Simulation summary

Task: estimate the r2SCAN meta-GGA result for Au2BaI2O4Sr3 in Cm.
Answer: theoretical density 5.963 g/cm^3, mean nearest-neighbour distance 2.403 Å, lattice parameter a 20.53 Å, b 4.183 Å, c 7.262 Å and conventional unit cell angle β 96.81 deg

Task: estimate the HSE06 hybrid DFT result for Br2HfI4Na2 in C2/m.
Answer: theoretical density 4.030 g/cm^3, mean nearest-neighbour distance 2.786 Å, lattice parameter a 13.02 Å, b 8.332 Å, c 7.607 Å and conventional unit cell angle β 117.1 deg

In the lab, F2 (solid) shows a density of 1.9 g/cm³.
Q: What does HSE06+D3 give for F in I4/m?
A: The theoretical density is 1.798 g/cm^3.

Q: What does r2SCAN meta-GGA give for CdO2Sr in P3121?
A: The theoretical density is 5.380 g/cm^3, the mean nearest-neighbour distance is 2.216 Å, the lattice parameter a is 5.950 Å, the c is 7.008 Å and the average nearest-neighbor distance at the 4-coordinate Cd site is 2.188 Å.

Task: estimate the r2SCAN meta-GGA result for ScZn2 in P-62m.
Answer: theoretical density 5.729 g/cm^3, mean nearest-neighbour distance 2.653 Å, lattice parameter a 7.034 Å, c 3.566 Å and minimum Zn–neighbor distance d_min 2.568 Å

Task: estimate the r2SCAN meta-GGA result for pyrochlore Lu2O7V2 (+2.4% uniaxial strain along [110]).
Answer: theoretical density 7.653 g/cm^3, mean nearest-neighbour distance 1.984 Å, minimum distance from V to its nearest neighbors 1.903 Å, longest V bond length in the first coordination shell 1.969 Å and mean lateral strain ε_lat -0.731 %

Task: estimate the DFT (PBEsol) result for Cd2Co4InMn in Pmmm.
Answer: theoretical density 9.610 g/cm^3, mean nearest-neighbour distance 2.526 Å, lattice parameter a 2.987 Å, b 4.254 Å, c 8.570 Å and average nearest-neighbor distance at the 14-coordinate Cd site 2.780 Å

Task: estimate the r2SCAN meta-GGA result for C3TaTi5 in P31m.
Answer: theoretical density 6.338 g/cm^3, mean nearest-neighbour distance 2.121 Å, lattice parameter a 5.305 Å, c 4.904 Å and average nearest-neighbor distance at the 3-coordinate Ta site 2.158 Å

Task: estimate the r2SCAN meta-GGA result for AgBCu2 in R3m.
Answer: theoretical density 8.480 g/cm^3, mean nearest-neighbour distance 2.265 Å, lattice parameter a 2.754 Å, c 21.99 Å and average nearest-neighbor distance at the 3-coordinate Cu site 2.102 Å

Task: estimate the HSE06 hybrid DFT result for Mg3MoP4 in Pmn21.
Answer: theoretical density 2.576 g/cm^3, mean nearest-neighbour distance 2.372 Å, lattice parameter a 8.136 Å, b 7.070 Å, c 6.560 Å and average nearest-neighbor distance at the 4-coordinate P site 2.490 Å

Q: What does r2SCAN meta-GGA give for Ag2PbSe2 in P-3m1?
A: The theoretical density is 7.830 g/cm^3, the mean nearest-neighbour distance is 2.809 Å, the lattice parameter a is 4.401 Å, the c is 7.345 Å and the average nearest-neighbor distance at the 6-coordinate Pb site is 3.085 Å.

Task: estimate the HSE06 hybrid DFT result for AgGa4AlTe8 in P-42m.
Answer: theoretical density 5.380 g/cm^3, mean nearest-neighbour distance 2.634 Å, lattice parameter a 5.963 Å, c 12.45 Å and average nearest-neighbor distance at the 3-coordinate Te site 2.674 Å

Task: estimate the r2SCAN+rVV10 result for Mo2SSe2Te in P3m1.
Answer: theoretical density 6.779 g/cm^3, mean nearest-neighbour distance 2.534 Å, lattice parameter a 3.312 Å, c 13.14 Å and average distance from the Mo site to the atoms in its nearest-neighbour shell 2.498 Å

Q: What does r2SCAN meta-GGA give for Cs2NaTaTe2Se2 in C2?
A: The theoretical density is 4.636 g/cm^3, the mean nearest-neighbour distance is 2.839 Å, the lattice parameter a is 11.46 Å, the b is 9.198 Å, the c is 7.681 Å and the conventional unit cell angle β is 128.7 deg.

Task: estimate the r2SCAN meta-GGA result for In6AsPS4 in C2/m.
Answer: theoretical density 5.813 g/cm^3, mean nearest-neighbour distance 2.768 Å, lattice parameter a 20.47 Å, b 3.972 Å, c 6.884 Å and conventional unit cell angle β 109.6 deg

Task: estimate the r2SCAN meta-GGA result for Rb2LaBiS4 in P2/m.
Answer: theoretical density 4.497 g/cm^3, mean nearest-neighbour distance 2.996 Å, lattice parameter a 7.336 Å, b 4.244 Å, c 8.055 Å and conventional unit cell angle β 107.7 deg